First-principles data

| Compound | Space group | Theory | Colour CIELAB (L*) | Colour CIELAB (a*) | Colour CIELAB (b*) | Colour CIELAB (C*) |
|---|---|---|---|---|---|---|
| hexagonal LaAgAu | P-6m2, no. 187 | DFT-r2SCAN | 80 | 1 | 4 | 4 |
| monoclinic Ca3Ni2Sn4 | C2/m, no. 12 | DFT-r2SCAN | 73 | 6 | -3 | 7 |
| Ni2RhSb | P4/mmm | DFT-r2SCAN | 84 | 0.00 | 6 | 6 |
| Ti2Ni2Ga | P42/mnm | DFT-r2SCAN | 81 | 2 | 3 | 3 |
| orthorhombic Mg2Ni3Si2 | Pmma, no. 51 | DFT-r2SCAN | 80 | 1 | 9 | 9 |
| Sc4RhPt2Ag | R-3m | DFT-r2SCAN | 75 | -2 | 30 | 30 |
| hexagonal Mg3Rh2IrSn3 | P-62m, no. 189 | DFT-r2SCAN | 73 | 0.00 | 8 | 8 |
| monoclinic Pd2Au8Zn | C2/m, no. 12 | DFT-r2SCAN | 81 | 1 | 6 | 6 |
| orthorhombic CaRh3Si2 | Imma, no. 74 | DFT-r2SCAN | 76 | -3 | 5 | 6 |
| cubic Ta2MoRh | Fm-3m, no. 225 | DFT-r2SCAN | 81 | -2 | -6 | 6 |
| monoclinic La6SbSe5 | C2/m, no. 12 | r2SCAN+rVV10 | 50 | -9 | -8 | 12 |
| tetragonal LaRh2Cu4 | I4/mmm, no. 139 | DFT-r2SCAN | 79 | 2 | 5 | 5 |